* AlGaAs2 (100) [zincblende (110)] on top of NaLuS2 (10-14): r2SCAN+rVV10 with HSE06 band edges valence-band offset (film minus the substrate) 1.75 eV, conduction-band offset (film minus the substrate) 0.26 eV
* 4H-SiC–Si0.7Zr0.3O2 interface: r2SCAN with hybrid band edges (remark: a learned potential made the glass) hole injection barrier 3.105 eV
* largely disordered Tl3Mo on amorphous ZrO2 with 7 O/nm² between them: r2SCAN with HSE06 band edges (remark: a learned potential made the glass; doubtful) barrier height ΦBp 3.323 eV
* ZnGeP2 (110) on top of CuAlS2 (110): HSE06 (remark: not checked against measurements) valence-band offset (film minus the substrate) 0.65 eV, conduction-band offset (film minus the substrate) -0.61 eV
* Al/Ge (001): r2SCAN with HSE06 band edges barrier height ΦBn 0.61 eV, barrier height ΦBp 0.04 eV; vs experiment: Al on Ge: Schottky barrier for electrons 0.48 eV (300 K), Schottky barrier for holes 0.18 eV (interface Fermi level above valence-band maximum)
* Si2N2O (110) on top of Mg2SiO4 (010): r2SCAN+rVV10 with HSE06 band edges valence-band offset (film minus the substrate) 1.58 eV, conduction-band offset (film minus the substrate) 1.45 eV
* InN (0001)A grown on BaSe3 (100): r2SCAN+rVV10 work of interfacial separation 1.33 J m-2, closest atomic contact across the interface 1.81 Å, interface dipole Δ -0.33 eV
* TiSi2 on 4H-SiC(0001): r2SCAN with HSE06 band edges (remark: this method failed its lab check) barrier height ΦBn 1.32 eV, barrier height ΦBp 1.82 eV
* NbAs (001) grown on MgAl2O4 (100): r2SCAN+rVV10 closest atomic contact across the interface 1.97 Å
* PdIn/CdZnTe2 (001): r²SCAN areal energy density of the interface 0.72 J m-2
* Ru2Si (001) grown on Ta3N5 (001): r2SCAN+rVV10 (remark: this method failed a lab check: work of separation) work of interfacial separation 2.31 J m-2
* Pnma Fe3C(010) on Pnma YCrO3(110): r2SCAN+rVV10 with HSE06 band edges (remark: this method failed a lab check: a barrier's change between two metals on one substrate) barrier height ΦBn 2.35 eV, barrier height ΦBp 2.09 eV
* CuNbO3 (110) grown on Rb2S5 (001): r2SCAN+rVV10 work of interfacial separation 0.67 J m-2, closest atomic contact across the interface 2.67 Å, interface dipole Δ 1.71 eV
* SrO (100) on top of Be2C (111): r2SCAN+rVV10 with HSE06 band edges valence-band offset (film minus the substrate) -3.68 eV, conduction-band offset (film minus the substrate) -0.82 eV
* YRh5/c-BN (001): r2SCAN with HSE06 band edges (remark: this method failed its lab check) barrier height ΦBn 3.90 eV, barrier height ΦBp 1.88 eV
* GaN–Sr0.8Mg0.2O interface: dielectric-dependent PBE0 (remark: a learned potential made the glass) theoretical insulator bandgap Eg 4.582 eV
* PdCu3 on AlN(0001): r²SCAN areal energy density of the interface 1.90 J m-2
* palladium containing dissolved sulfur at 700 kelvin: r²SCAN grain boundary segregation free energy -1.234 eV, GB segregation energy at the energetically preferred site -1.600 eV, excess volume per solute atom 20.245 Å3
* NbB (010) grown on CoB (001): r2SCAN+rVV10 work of interfacial separation 4.89 J m-2, closest atomic contact across the interface 2.15 Å, Φ(film) − Φ(substrate) -0.78 eV
* Sr3Ca on amorphous HfO2: r²SCAN (remark: a learned potential made the glass; this method failed a lab check: effective work function on HfO₂) effective work function of the metal on the dielectric 3.234 eV
* NbIr3 (111) grown on AlF3 (0001): r2SCAN+rVV10 (remark: this method failed a lab check: work of separation) work of interfacial separation 1.01 J m-2
* NiGe (001) grown on Ba4Sb2O (001): r2SCAN+rVV10 (remark: this method failed a lab check: work of separation) work of interfacial separation 1.25 J m-2
* Fd-3m C(100) on P41212 SiO2(001): r2SCAN+rVV10 with HSE06 band edges valence-band offset (film minus the substrate) 3.00 eV, conduction-band offset (film minus the substrate) 0.74 eV
* Os (0001)/single-layer phosphorene: r2SCAN+rVV10 with HSE06 band edges (remark: the sheet didn't stay whole; this method failed a lab check: a barrier's change between two contacts, against spectra) barrier height ΦBn 0.427 eV, barrier height ΦBp 1.09 eV
* TiRe (111) grown on LaNi2 (111): r2SCAN+rVV10 work of interfacial separation 3.49 J m-2, closest atomic contact across the interface 2.38 Å, Φ(film) − Φ(substrate) 1.53 eV
* Pt(001) contact on GaN(0001) with Ga replaced by Mg at the interface, 1.42×10¹⁴ cm⁻²: HSE06 (remark: a lone dopant may differ; an idealized interface; the same calculation in r2SCAN failed its lab check on Si and Ge) energy change on moving the impurity from the main interface site to the Ga site in the bulk of GaN 0.96 eV, relative energy ΔE at the substitutional Ga site in the third atomic layer of GaN (main interface site taken as zero) 0.28 eV, total energy with the impurity replacing Ga in the first atomic layer of GaN minus that with it at the main interface site 0.00 eV
* NiAl(001) film on GaAs(001) substrate, Be on the Ga site at the interface, 1.56×10¹⁴ cm⁻²: r²SCAN (remark: a lone dopant may differ; an idealized interface; this method failed its lab check on Si and Ge) energy change on moving the impurity from the main interface site to the Ga site in the bulk of GaAs 0.45 eV, ΔE (replacing Ga in GaAs atomic layer 6, with respect to the main interface site) 0.30 eV, total energy with the impurity replacing Ga in the fourth atomic layer of GaAs minus that with it at the main interface site 0.15 eV, E(Ga site, 2nd GaAs atomic layer) − E(main interface site) 0.00 eV
* ErPt3/Ga2AsSb (110): r2SCAN with HSE06 band edges (remark: this method failed its lab check; 4f levels left out) barrier height ΦBn 0.31 eV, barrier height ΦBp 0.11 eV
* fcc Co (100) grown on ScF3 (100): r2SCAN+rVV10 (remark: this method failed a lab check: work of separation) work of interfacial separation 0.52 J m-2
* LaS (100) grown on ZrIr3 (100): r2SCAN+rVV10 work of interfacial separation 3.55 J m-2, closest atomic contact across the interface 3.02 Å, Φ(film) − Φ(substrate) -2.95 eV
* As in place of Si at the interface of NiSi2(111) on Si(111), type A, 0.49×10¹⁴ per cm²: r²SCAN (remark: the Fermi level reaches a band edge; an idealized interface; this method failed its lab check) electron Schottky barrier height shift, doped minus undoped -0.15 eV
* LuVO4 (100) grown on Ca2GeO4 (101): r2SCAN+rVV10 work of interfacial separation 1.25 J m-2, closest atomic contact across the interface 2.18 Å, interface dipole Δ 2.79 eV